Simulation summary

[RPBE] Sn diffusion along the Σ11 (113)[11̄0] symmetric tilt grain boundary in fcc Ir (remark: the same calculation in r2SCAN missed its lab check): Sn–V pair migration energy along [11̄0] (Ir sites) = 1.91 eV, Sn–V pair migration energy along [332̄] (Ir sites) = 2.81 eV